DFT results

| compound | system | theory | remark | Pt 4f7/2 binding energy (referenced to the Fermi level, calibrated to one measured line) [eV] | binding energy offset of the platinum 4f7/2 photoemission peak from the substrate's own peak [eV] |
|---|---|---|---|---|---|
| Pt(111)-(2×2) with 0.25 ML of O in fcc sites | Pt atom (in C9H15Pt; bonded to 8 C) of the adsorbed product of the step Pt(MeCp)Me3 → C9H15Pt* + H* (Pt(MeCp)Me3 dissociates at a C-H bond of the ring's methyl), surface coverage 0.94 nm⁻² | RPBE ΔSCF on r2SCAN+rVV10 geometries | its lab check passed, but had no case like this; the program warned about the relaxation's electronic state; the product may have lower forms; less sure for a transition metal in a compound | 72.86 | 1.80 |